| Formula | Space group | Method | m_spin(Ir) [μB] | measured |
|---|---|---|---|---|
| B2 IrLu | - | OFR2 | 0.00 | - |
| IrNa₂O₃ | C2/m | B3LYP | 0.48 | ordered moment = 0.22 μB (for Ir, zigzag order, neutron diffraction) |